According to r2SCAN+rVV10, one Ne atom in porous organosilicate glass (SiCOH) with two methyl groups to three Si (modelled as Si27C18O45H54) (at one cell's bottleneck, centred 2.89 Å from the nearest atom of the undisturbed glass, closest contact Ne to H 2.91 Å) (remark: the glass is a bond-switching model; a lower path may be missing; the top is approximate, as no saddle converged) has a length of the hop over the barrier of 2.2 Å, a largest net move of an atom of the glass in the hop over the barrier of 0.1 Å, a barrier of that single hop from its shallower side (at coarser settings) of 0.00 eV and a barrier of that single hop from its deeper side (at coarser settings) of 0.01 eV.

According to r2SCAN+rVV10, one CH4 molecule in hydrogenated silicon nitride glass (SiN:H, H atomic fraction 20%) represented by Si44N62H26 (at the bottleneck of one simulation cell, in a ring of 6 Si and 6 N, centered 1.58 Å from the nearest atom of the unperturbed glass, shortest contact H–H 1.75 Å) (remark: the glass is a bond-switching model) has a length of the hop over the barrier of 2.5 Å, a largest net move of an atom of the glass in the hop over the barrier of 1.9 Å, a barrier of that single hop from its shallower side (at coarser settings) of 0.59 eV and a barrier of that single hop from its deeper side (at coarser settings) of 2.96 eV.

At the r2SCAN+rVV10 level, one Ne atom in SiO2 (amorphous) (in the ring of 7 Si and 7 O forming one cell's limiting constriction, whose centre lies 2.05 Å from the nearest atom of the undistorted network, shortest contact 2.49 Å for Ne···O) (remark: a learned potential made the glass) shows a length of the hop over the barrier of 5.1 Å, a largest net move of an atom of the glass in the hop over the barrier of 0.1 Å, a barrier of that single hop from its shallower side (at coarser settings) of 0.33 eV and a barrier of that single hop from its deeper side (at coarser settings) of 0.40 eV.

At the r2SCAN+rVV10 level, one He atom in ZrO2 (amorphous) (in the ring of 3 Zr and 3 O forming one cell's limiting constriction, whose centre lies 1.29 Å from the nearest atom of the undistorted network, shortest contact 1.98 Å for He···O) (remark: a learned potential made the glass; bonds of the glass change) shows a length of the hop over the barrier of 5.1 Å, a largest net move of an atom of the glass in the hop over the barrier of 0.6 Å, a barrier of that single hop from its shallower side (at coarser settings) of 1.20 eV and a barrier of that single hop from its deeper side (at coarser settings) of 2.14 eV.

At the r2SCAN+rVV10 level, one N2 molecule in hydrogen-containing amorphous carbon (36 at.% H, cell formula C96H54) (at the bottleneck of one cell, 25-membered C ring, centered 1.52 Å from the nearest atom of the unperturbed glass, shortest contact N–H 2.10 Å) (remark: the glass is a bond-switching model; for the intact gas, which may also react with the glass) shows a length of the hop over the barrier of 7.9 Å, a largest net move of an atom of the glass in the hop over the barrier of 0.3 Å, a barrier of that single hop from its shallower side (at coarser settings) of 1.60 eV and a barrier of that single hop from its deeper side (at coarser settings) of 1.62 eV.

According to r2SCAN+rVV10, one H2O molecule in hydrogenated amorphous silicon, with 10% H (modelled as H12Si108) (at one cell's bottleneck, in a ring of 16 Si atoms, centred 1.42 Å from the nearest atom of the undisturbed glass, closest contact H to H 1.39 Å) (remark: a learned potential made the glass; for the intact gas, which may also react with the glass; one of the path's saddles is unconfirmed, so the barrier may be too low) has a length of the hop over the barrier of 5.7 Å, a largest net move of an atom of the glass in the hop over the barrier of 0.3 Å, a barrier of that single hop from its shallower side (at coarser settings) of 1.20 eV and a barrier of that single hop from its deeper side (at coarser settings) of 1.25 eV.

According to r2SCAN+rVV10, one He atom in Si3N4 (amorphous) (in the ring of 4 Si and 4 N forming one cell's limiting constriction, whose centre lies 1.85 Å from the nearest atom of the undistorted network, shortest contact 2.02 Å for He···N) (remark: a learned potential made the glass) has a length of the hop over the barrier of 6.4 Å, a largest net move of an atom of the glass in the hop over the barrier of 0.1 Å, a barrier of that single hop from its shallower side (at coarser settings) of 1.21 eV and a barrier of that single hop from its deeper side (at coarser settings) of 2.25 eV.

According to r2SCAN+rVV10, one H2O molecule in a-SiCN:H with 39 at.% H (modeled as Si36N22C28H54) (at the bottleneck of one simulation cell, centered 2 Å from the nearest atom of the unperturbed glass, shortest guest–host contact H···H 1.92 Å) (remark: the glass is a bond-switching model; for the intact gas, which may also react with the glass) has a length of the hop over the barrier of 5.2 Å, a largest net move of an atom of the glass in the hop over the barrier of 0.3 Å, a barrier of that single hop from its shallower side (at coarser settings) of 0.23 eV and a barrier of that single hop from its deeper side (at coarser settings) of 0.25 eV.

At the r2SCAN+rVV10 level, one NO molecule in phosphosilicate glass with one P to eight Si (modelled as Si32P4O74) (at one cell's bottleneck, in a ring of 7 Si, 2 P and 9 O atoms, centred 1.5 Å from the nearest atom of the undisturbed glass, closest contact N to O 2.16 Å) (remark: the glass is a bond-switching model; the search can miss sites where the gas takes an electron or reacts) shows a length of the hop over the barrier of 1.6 Å, a largest net move of an atom of the glass in the hop over the barrier of 1.1 Å, a barrier of that single hop from its shallower side (at coarser settings) of 0.08 eV and a barrier of that single hop from its deeper side (at coarser settings) of 0.16 eV.

According to r2SCAN+rVV10, one CO2 molecule in SiOCN glass (H atomic fraction 11%, model stoichiometry Si40O40N18C10H14) (at one cell's bottleneck, in a ring of 11 Si, 1 C, 3 N and 7 O atoms, centred 2.17 Å from the nearest atom of the undisturbed glass, closest contact C to H 2.32 Å) (remark: the glass is a bond-switching model; for the intact gas, which may also react with the glass) has a length of the hop over the barrier of 4.6 Å, a largest net move of an atom of the glass in the hop over the barrier of 0.4 Å, a barrier of that single hop from its shallower side (at coarser settings) of 0.32 eV and a barrier of that single hop from its deeper side (at coarser settings) of 0.40 eV.

At the r2SCAN+rVV10 level, one Ne atom in carbon-bridged OSG (SiCOH) with bridging CH2:O = 1:3 (model Si32C16O48H32) (in the ring of 7 Si and 7 O forming one cell's limiting constriction, whose centre lies 2.46 Å from the nearest atom of the undistorted network, shortest contact 2.57 Å for Ne···O) (remark: the glass is a bond-switching model) shows a length of the hop over the barrier of 4.6 Å, a largest net move of an atom of the glass in the hop over the barrier of 0.1 Å, a barrier of that single hop from its shallower side (at coarser settings) of 0.18 eV and a barrier of that single hop from its deeper side (at coarser settings) of 0.20 eV.

According to r2SCAN+rVV10, one NH3 molecule in fluorinated silicate glass (SiOF) containing 7 at.% F (Si36F8O68 cell) (bottleneck geometry for a single cell: centre to nearest atom of the empty glass 2.26 Å, shortest guest–glass separation H···O 2.19 Å) (remark: the glass is a bond-switching model; a lower path may be missing) has a length of the hop over the barrier of 0.7 Å, a largest net move of an atom of the glass in the hop over the barrier of 0.3 Å, a barrier of that single hop from its shallower side (at coarser settings) of 0.01 eV and a barrier of that single hop from its deeper side (at coarser settings) of 0.06 eV.

At the r2SCAN+rVV10 level, one Kr atom in Si2N2O (amorphous) (in one cell's bottleneck window, ringed by 5 Si, 4 N and 1 O, centered 2.04 Å from the nearest glass atom before guest insertion, minimum Kr–Si separation 2.46 Å) (remark: a learned potential made the glass) shows a length of the hop over the barrier of 5.3 Å, a largest net move of an atom of the glass in the hop over the barrier of 0.8 Å, a barrier of that single hop from its shallower side (at coarser settings) of 2.82 eV and a barrier of that single hop from its deeper side (at coarser settings) of 4.42 eV.

At the r2SCAN+rVV10 level, one Xe atom in organosilica glass (SiCOH) with Si:CH3 = 3:1 (model composition Si30C10O55H30) (bottleneck geometry for a single cell: centre to nearest atom of the empty glass 1.5 Å, shortest guest–glass separation Xe···H 2.81 Å) (remark: the glass is a bond-switching model) shows a length of the hop over the barrier of 8.6 Å, a largest net move of an atom of the glass in the hop over the barrier of 2.1 Å, a barrier of that single hop from its shallower side (at coarser settings) of 0.35 eV and a barrier of that single hop from its deeper side (at coarser settings) of 1.30 eV.

According to r2SCAN+rVV10, one Ar atom in amorphous TiO2 (at one cell's bottleneck, centred 1.16 Å from the nearest atom of the undisturbed glass, closest contact Ar to Ti 2.50 Å) (remark: a learned potential made the glass; bonds of the glass change; the gas only turns or shifts at the saddle; the barrier is only a lower bound for its path; a lower path may be missing) has a length of the hop over the barrier of 0.5 Å, a largest net move of an atom of the glass in the hop over the barrier of 0.8 Å, a barrier of that single hop from its shallower side (at coarser settings) of 0.04 eV and a barrier of that single hop from its deeper side (at coarser settings) of 0.11 eV.

According to r2SCAN+rVV10, one NH3 molecule in amorphous silicon oxycarbide with 9% C and no H (modelled as Si42C10O64) (at one cell's bottleneck, in a ring of 9 Si, 2 C and 7 O atoms, centred 1.57 Å from the nearest atom of the undisturbed glass, closest contact H to O 1.70 Å) (remark: the glass is a bond-switching model; for the intact gas, which may also react with the glass) has a length of the hop over the barrier of 4.2 Å, a largest net move of an atom of the glass in the hop over the barrier of 0.6 Å, a barrier of that single hop from its shallower side (at coarser settings) of 0.91 eV and a barrier of that single hop from its deeper side (at coarser settings) of 1.80 eV.